- hexagonal RhYSi (space group P-62m): r2SCAN bulk modulus 136 GPa
- GeO2 (space group I41/amd), no spin: r2SCAN+U bulk modulus 200 GPa [measured: GeO2 (rutile, P42/mnm): bulk modulus = 258 GPa (K' fixed at 7)]